{"compound": "AlMoN₂", "space_group": "P3̄m1", "method": "r²SCAN", "DOS within ~0.2 eV of EF [states/eV per atom]": 0.278, "mean Fermi velocity ⟨vF⟩ [10⁵ m/s]": 6.390}